Computed values

compound & case & method & remark & result \\
\hline
Si(111):H (1 H per top Si) & etch step (*Si)SiHF2 + H2O(g) → *SiH + SiHF2(OH)(g) (H2O breaking the last Si-Si back bond), 1.15 nm² cell & r2SCAN+rVV10 & - & dipole change Δμ per cell along the outward surface normal (TS minus starting surface) 0.33 e Å; Hirshfeld charge on the reacting O atom at the transition state -0.13 e; Hirshfeld charge on the reacting H atom at the transition state 0.09 e; Δμ_⊥ per cell (outward positive, post-step minus pre-step surface, any gas product gone) 0.16 e Å \\
non-crystalline SiO2 with free OH at an areal density of 1.4 nm⁻² & etch step (*O)SiF3 + HF(g) → *OH + SiF4(g) (HF breaking the last Si-O back bond; once the site has reacted with 2 HF), at the Si that starts bonded to F at 1.56, F at 1.57, F at 1.58 and O at 1.59 Å, whose 1.59 Å bond breaks, 1.45 nm² cell & r2SCAN+rVV10 & one patch of a glass that a learned potential made; one site of one small amorphous model; the surface is metastable, as it has a lower form & Δμ_⊥ per cell (outward positive, post-step minus pre-step surface, any gas product gone) 0.31 e Å \\